With PET-MAD-S 1.6 (machine-learned potential), we obtain for Cu2TlSe2 in I4/mmm (+2.4% biaxial strain in the (100) plane) an E(ε) − E(0) of 4.612 meV per atom and a half-trace of the in-plane stress tensor (compression negative) of 1.428 GPa. With PBEsol, we obtain for Li2GeMoO6 in R-3 (+3% shear strain between [11-20] and [1-100]) an E(ε) − E(0) of 3.235 meV per atom and a shear stress of 3.639 GPa. With PBE, we obtain for Na3As-type Rb3As in P63/mmc (-2% biaxial strain in the (0001) plane) an E(ε) − E(0) of 3.064 meV per atom and a half-trace of the in-plane stress tensor (compression negative) of -0.570 GPa. With PET-MAD-S 1.6 (machine-learned potential), we obtain for Cr4GaAlC2 in P-6m2 (+0.5% biaxial strain in the (0001) plane) an E(ε) − E(0) of 0.709 meV per atom and a half-trace of the in-plane stress tensor (compression negative) of 2.010 GPa.